Simulation summary

[r2SCAN] tetragonal lanthanum ruthenium iridium germanide La2Ru3IrGe4 [P-4m2]: mean Bader basin volume (La) = 21.1 Å³, mean Bader basin volume (Ru) = 18.8 Å³, mean Bader basin volume (Ir) = 21.6 Å³, mean Bader basin volume (Ge) = 17.0 Å³
[r2SCAN] tetragonal Ti-Cr-Rh compound Ti5CrRh4 [P4/mmm]: mean Bader basin volume (Ti) = 9.8 Å³, mean Bader basin volume (Cr) = 16.4 Å³, mean Bader basin volume (Rh) = 20.0 Å³
[r2SCAN] Zr3Cu2Zn9 [Immm]: mean Bader basin volume (Zr) = 15.5 Å³, mean Bader basin volume (Cu) = 14.3 Å³, mean Bader basin volume (Zn) = 15.6 Å³
[r2SCAN] Heusler Co2ZrAl: mean Bader basin volume (Co) = 17.2 Å³, mean Bader basin volume (Zr) = 12.8 Å³, mean Bader basin volume (Al) = 9.0 Å³